Computed values

We ran r²SCAN+rVV10 on C4H16B5NO11 in P1 and found that its effective electron mass at 7° to the [01−1] direction is 0.67 m0, its electron effective mass in a direction tilted 16 degrees from the a axis is 0.73 m0 and its effective electron mass at 4° to the [1−1−1] direction is 0.81 m0.
We ran r²SCAN+rVV10 on HgInPSe in R3m and found that its effective mass of electrons in the (001) plane is 0.039 m0 and its conduction-band effective mass along c is 0.048 m0.
When Mg2TeI2 in R-3m is calculated with r²SCAN+rVV10, the effective mass of electrons in the (001) plane is 0.30 m0 and the conduction-band effective mass along c is 0.93 m0.
We ran r2SCAN on FrBeF3 in Pnma and found that its conduction-band effective mass along c is 0.41 m0, its electron effective mass along [100] is 0.48 m0 and its electron effective mass along the b axis is 0.50 m0.
We ran r²SCAN+rVV10 on TlCdBr3 in Pnma and found that its electron effective mass along the b axis is 0.52 m0, its conduction-band effective mass along c is 0.70 m0 and its electron effective mass along [100] is 0.95 m0.
We ran r²SCAN+U+rVV10 on Cr(NH3)4ICl2 in C2/m and found that its me* at 14° from the (100) plane normal is 14 m0, its effective mass mn* for electrons 14° away from the c axis is 20 m0 and its electron effective mass along the b axis is 28 m0.
When GeSb4Te6S in P-3m1 is calculated with r²SCAN+rVV10, the effective mass of electrons in the (001) plane is 0.17 m0 and the conduction-band effective mass along c is 0.49 m0.
When VO(AsO4) in Cc is calculated with r2SCAN, the electron effective mass along the b axis is 2.2 m0, the electron effective mass along [100] is 4.1 m0 and the effective electron mass along c* is 6.0 m0.